DFT (r2SCAN) run on V2MnSr2O9 (P2_1) finished: largest spin moment on one atom = 1.760 μB
DFT (LDA) run on TiSiO4 (F-43m) finished: calculated band gap = 4.19 eV